Computed values

PBE0-D3(BJ) predicts that the gas-phase reaction CrBr2 → CrBr + Br has an interatomic distance from chromium to the bromine atom of the leaving ligand in the reactant of 2.314 angstrom, a total Wiberg-Mayer bond order to the dissociating ligand of 0.79, a reciprocal of the compliance constant of the bond that breaks of 193 N/m, a QTAIM charge of the leaving ligand in the reactant of -0.60 e and an unrelaxed electronic dissociation energy of 318 kJ/mol.